Simulation summary

the reaction OH* → H* + O* on Ru(10-15) | harmonic transition-state theory on optB88-vdW//rev-vdW-DF2 (remark: the same calculation in rev-vdW-DF2 missed its lab check on barriers) | log10(k1/s⁻¹), forward step, T = 200 °C: 4.7 | log10(k1/s⁻¹), forward step, T = 300 °C: 6.1 | log10(k1/s⁻¹), forward step, T = 400 °C: 7.2 | common logarithm of the rate constant of the back reaction in s⁻¹ per site, at 300 °C and unit coverages: 2.2
O-doped wurtzite Al0.83Sc0.17N with O on 6.25% of anion sites and charge-compensating vacancies on 2.08% of cation sites, zero external stress, random alloy modelled by one Al39Sc8N45O3 SQS, no domain walls | r²SCAN (remark: the same calculation in r2SCAN+rVV10 missed its lab check) | piezoelectric coefficient d33: 12.2 pm/V | piezoelectric coefficient d31: -4.4 pm/V | piezoelectric coefficient d15: -2.5 pm/V | thin-film piezoelectric coefficient d33,f along c, substrate-clamped: 8.24 pm/V
the reaction Al(CH3)2ClI* → Al(CH3)2I* + Cl* on Al-terminated Al3Ti(110) | r2SCAN+rVV10//rev-vdW-DF2 (remark: this method puts whole depositions too far uphill; an adsorbate has partly split) | ΔE of reaction with adsorbates at infinite separation: -0.04 eV
(111) superlattice composed of the perovskites SrTiO3 and SrSnO3, layers 3 and 1 cation planes thick, unstressed C2/m cell, pseudo-cubic axes ordered a ≤ b ≤ c | PBEsol on r2SCAN+rVV10 geometries (remark: not checked against measurements) | average Born effective charge of Sr along the a axis: 2.51 e | average Born dynamical charge of Sr along b: 2.56 e | average Born effective charge of Sr along the c axis: 2.56 e | average Born effective charge of Ti along the a axis: 6.77 e | average Born dynamical charge of Ti along b: 6.71 e | average Born effective charge of Ti along the c axis: 6.71 e
gaseous Al(CH3CH(CH2)CH3)2(CH3), 10 Pa in 100 Pa of N2 | unimolecular rate theory on ωB97M(2)//PBE0-D3(BJ) (remark: the same calculation in ωB97M-V missed its lab check on main-group rates) | common logarithm of the total one-step unimolecular decomposition rate constant, in s⁻¹, at 100 °C: -3.2 | common logarithm of the total one-step unimolecular decomposition rate constant, in s⁻¹, at 200 °C: 0.2 | common logarithm of the total one-step unimolecular decomposition rate constant, in s⁻¹, at 300 °C: 2.5 | common logarithm of the total one-step unimolecular decomposition rate constant, in s⁻¹, at 400 °C: 4.1 | temperature where the summed rate of all one-step unimolecular decomposition channels equals 0.01 s⁻¹: 130 °C
a free-standing (110) film of 2 cation layers cut from polar orthorhombic (Pmn21) HfO2, indexed on a 3.4 × 5.1 × 3.8 Å cell, bare | r2SCAN+rVV10 (remark: not checked against measurements) | average Bader charge on the cations of cation plane 1, counting inwards from the surface (mean of the two sides): 2.63 e
amorphous InGaZnO4 with one O atom replaced by N, at an O site originally bonded to Ga at 1.92 Å, Zn at 2.00 Å, Ga at 2.11 Å, In at 2.25 Å | HSE06 (remark: a learned potential made the glass; not checked against measurements, and a related check on crystals missed; the RPA puts such levels lower in energy; one site in one model) | E_CBM - E(-/+): 1.01 eV
TiO2 anatase, C2/m film, (101) orientation, biaxial strain of -0.5%, with a, b, c as in ideal anatase | PBEsol (remark: not checked against measurements) | lattice parameter a: 3.782 Å | cell length b: 3.751 Å | lattice constant c: 9.523 Å | cell volume divided by the number of formula units: 33.77 Å³ | maximum angular distortion of the unit cell from 90°: 0.5 °
borophosphosilicate glass with three B and two P to 14 Si (modelled as Si28B6P4O75), reaction Si-O + H2O → Si-OH + H-O of one molecule with one Si-O bond, at one 1.66 Å bond picked for a low transition state, with the attacked Si bonded to 4 O, and the leaving O to 1 P and 1 Si at an angle of 123° to the bond, before the molecule comes | r2SCAN+rVV10 (remark: the glass is a bond-switching model) | partial charge of the attacked silicon from Bader analysis: 3.26 e | net Bader charge on the departing O: -1.59 e
α-cristobalite SiO2(101) surface with 4.9 single silanol groups per nm², C atom (in a molecule with no bond to the surface; bonded to 3 H and C) of intact adsorbed MeCHO, at a coverage of 0.61/nm² | r2SCAN+rVV10 (remark: at best metastable, as a reacted form is lower) | C–H bond length: 1.09 Å | r(C-C): 1.48 Å | vertical offset Δz from the highest non-H atom of the pre-adsorption surface: 1.6 Å
Ga2O3 (amorphous), O atom (neighbours Ga at 1.82 Å (which has 4 O), Ga at 1.82 Å (4 O); H at 1.94 Å; 1.94 Å from the defect) with the most spin in its sphere at interstitial H (charge 0; as H on metal; nearest metals Ga at 1.8 Å, Ga at 2.5 Å, Ga at 2.5 Å, Ga at 2.8 Å and Ga at 3.0 Å) | r²SCAN (remark: a learned potential made the glass; this form is never the stable one in HSE06) | spin-up minus spin-down s-electron count in the atomic PAW sphere: 0.009 electrons | p-orbital spin population in the atom's PAW sphere: 0.302 electrons
WSi2, [1-10]-oriented step edge on the (110) face, C11b structure, unreconstructed, one layer high, from the vicinal (2 2 -1) surface with terraces 15.6 Å wide, third lowest-energy edge termination in PBEsol at midway chemical potentials, whose least coordinated atom is W with 5 neighbours, with 1 fewer Si atom per period than the crystal and its terraces would have | LDA on rescaled PBEsol geometries (remark: the same calculation in r2SCAN+rVV10 missed its lab check; the unreconstructed terrace may be unstable against steps) | ledge energy per edge period with μ at the mean of its pure-element bounds: 1885 meV | step formation energy β per unit length (chemical potentials halfway between the elemental limits): 417.4 meV/Å | step energy per repeat unit under W-rich conditions (Δμ_W = 0 relative to elemental W): 1561 meV | step energy per repeat unit under Si-rich conditions (Δμ_Si = 0 relative to elemental Si): 2209 meV
monoclinic (P21/c) ZrO2 with Cd on 3.12% of the cation sites and compensating vacancies on 1.56% of the O sites, stress-free, one quasi-random Zr31CdO63 cell | r2SCAN+rVV10 | ⟨Z*⟩ of Cd: 2.47 e | ⟨Z*⟩ of Zr: 5.28 e | ⟨Z*⟩ of O: -2.64 e
a-MoO3 surface (4.1 OH nm⁻²) representing the native oxide of molybdenum, MoCl5 adsorbed on a full inhibitor layer of ethanol (bound by EtOH + OH* → C2H5O* + H2O; 3.4 per nm²), less one molecule per cell,, A = 1.46 nm² per cell | transition-state theory on rev-vdW-DF2//r2SCAN+rVV10 (remark: not checked against measurements; one patch of a glass that a learned potential made; with estimated vibrations) | Arrhenius activation energy of molecular desorption at 400 °C: 1.26 eV | log10[k_des,mol (s⁻¹)] at 250 °C: 6.3 | log10[k_des,mol (s⁻¹)] at 400 °C: 9.0 | log10[k_des,mol (s⁻¹)] at 550 °C: 10.7
amorphous phase of LaAlO3, reaction La-O + NH3 → La-NH2 + H-O of one molecule with one La-O bond, single typical site, bond length 2.59 Å, first shell of target La: 7 O, of leaving O: 1 Al and 3 La, angles to the bond at O: 92°, 99°, 102° | r2SCAN+rVV10 (remark: barely checked against measurements; a learned potential made the glass; other bonds change too; probably about 0.2 eV too low, to judge by coupled cluster on molecules; the search is unsure in glasses with a metal; a higher saddle may lie on the way) | energy of the transition state with respect to the separated reactants (free molecule and glass): 1.84 eV | energy barrier relative to the most stable pre-reaction complex at the bond: 1.61 eV
2H-WSe2 (P63/mmc) with Nb on 12.5% of the W sites (2.0×10²¹ cm⁻³), bulk layered crystal, periodic array of neutral dopants, at the undoped r2SCAN+rVV10 lattice, no spin-orbit coupling | LAK on r2SCAN+rVV10 geometries (remark: not checked against measurements) | doped-to-undoped band velocity ratio at the Fermi surface, corrected for supercell band folding: 0.95 | spectral weight retained by the unfolded band at EF: 91 % | Nb-derived fraction of the band at the Fermi level EF: 13 % | fraction of the band on the replaced host atom prior to doping, at the Fermi surface: 9.4 %
gas-phase DEA reaction WH2Cl4 + e⁻ → WH2Cl3 + Cl⁻ | PBE0-D3(BJ)//ωB97X-D3(BJ) (remark: not checked against measurements; a structure keeps a stray imaginary mode) | thermochemical onset at 0 K: -0.79 eV
dissociation of adsorbed CH3C(CH3)NH2 into adsorbed CH3C(CH3)NH and H on Rh(111) | RPBE//rev-vdW-DF2 (remark: not checked against measurements) | ΔE of reaction with adsorbates at infinite separation: 0.09 eV
hexagonal GaN, silver on the gallium site, net spin moment: 2 μB for charge 0, 1 μB for charge -1 | r²SCAN (remark: this method missed its lab check) | E(-/0) - E_VBM: 0.88 eV | E_CBM - E(-/0): 1.48 eV
clean (100) surface of TiN, reaction [C2F3O2]* + Ru(EtCp)2 → EtCp* + [C2F3O2]Ru(EtCp)* (Ru(EtCp)2 = bis(ethylcyclopentadienyl)ruthenium) at a full inhibitor layer of CF3COOH (bound by CF3COOH → C2O2F3* + ½ H2; 5.6 per nm²), A = 1.78 nm² per cell | rev-vdW-DF2//r2SCAN+rVV10 (remark: not checked against measurements; from a constrained structure, not a true saddle) | ΔETS (vs. separated reactants): 7.52 eV | activation barrier relative to the adsorbed state: 8.22 eV
atomic N adsorbed on bare Si(100), with buckled dimers (p(2×2)), coverage 0.85 per nm² | RPBE-D3//r2SCAN+rVV10 (remark: the same calculation in r2SCAN+rVV10 missed its lab check) | adsorption energy (negative if bound): -5.12 eV | adsorption energy referenced to half a gas-phase N2 molecule: -0.06 eV
gaseous Fe(CO)4(NH3), name: amminetetracarbonyliron | ωB97M-V without VV10//ωB97X-D3(BJ) | permanent electric dipole moment: 4.88 D
aqueous cleavage of the Ga-O bond of [Ga(OH)3-OSi(OH)3]⁻ (a cluster model of a silicate of Ga) by acid hydrolysis with H3O⁺, reactants plus 3 explicit H2O, etchant conc. 1 M, hydrolysis route | ωB97M-V/C-PCM//B3LYP-D4 (remark: this method missed its lab check; the change with temperature is unreliable; the metal has fewer neighbors than in many solids, so may react far more easily than its film; the metal may hold too few waters; ωB97M-V's barriers on metals are below measured ones; forms with a further bridge, which can be much lower, were left out) | per-bond log10 TST rate (rate in s⁻¹) for 1 M etchant at T = 80 °C: 8.3 | per-bond log10 TST rate (rate in s⁻¹) for 1 M etchant at T = 160 °C: 9.2
RuH(PF3)2(a) → Ru(PF3)2(a) + H(a) on the (110) face of CsCl-prototype RuSi terminated by both Ru and Si | r2SCAN+rVV10//rev-vdW-DF2 (remark: the same calculation in rev-vdW-DF2 missed its lab check) | activation energy from the adsorbed reactant: 0.66 eV